Within HSE06 ΔSCF, a Si atom (bonded to 1 O at 1.64 Å and 3 C at 1.85 to 1.91 Å; 1.8 Å from the defect's centre; 0.1 Å into the 4H-SiC from the interface) at a C dangling bond (backed by three Si) (charge 0; spin moment 1 μB; 0.4 Å into the 4H-SiC from the interface) in a stack of SiO₂ on a 4H-SiC(1-100) substrate (remark: atoms' shifts narrowly missed their lab check; one small model of the interface; the mean of any spin-split line; the frozen core made Si's shifts 12% too large in test molecules) is found to have a Si 2p binding energy shift with respect to the same atom without the defect of -0.05 eV. Within PBEsol ΔSCF on HSE06 geometries, a Si atom (bonded to 3 Si at 2.34 to 2.37 Å; 0.0 Å from the defect's centre; 0.4 Å into the Si from the interface) at a Si dangling bond (backed by three Si, a centre of the Pb family) (charge -1; 0.4 Å into the Si from the interface) in a stack of nitrided SiO2 on Si(110) (remark: atoms' shifts narrowly missed their lab check; one small model of the interface; the frozen core made Si's shifts 12% too large in test molecules) is found to have a Si 2p binding energy shift with respect to the same atom without the defect of -1.29 eV, a Si 2p chemical shift due to initial-state effects, relative to the same atom in the defect-free system of -1.01 eV and a final-state (screening) contribution to the Si 2p binding energy shift relative to the same atom in the defect-free structure of -0.28 eV. S on Si's site next to Se on Si's site in diamond cubic Si in Fd-3m (charge 0, atom: Si with 1 S at 2.30 Å and 3 Si at 2.33 to 2.35 Å, 2.3 Å from the defect) was studied in HSE06 ΔSCF on r2SCAN geometries (remark: such values missed their lab check; one k-point can split like atoms by about 0.3 eV; the frozen core may make Si's shifts 10 to 20% too large; less sure, as charge may have moved towards the hole), where its ΔBE(Si 2p) vs. defect-free bulk equals 0.31 eV. A Si atom (bonded to 4 N at 1.66 to 1.74 Å; 3.1 Å from the defect's centre; 6.8 Å into the amorphous Si3N4 from the interface) at an N vacancy (charge -3; 4.6 Å into the amorphous Si3N4 from the interface) in a stack of SiO2 on Si3N4 was studied in HSE06 ΔSCF (remark: atoms' shifts narrowly missed their lab check; one small model of the interface; atoms move off their sites; the frozen core made Si's shifts 12% too large in test molecules), where its Si 2p binding energy shift with respect to the same atom without the defect equals -3.05 eV.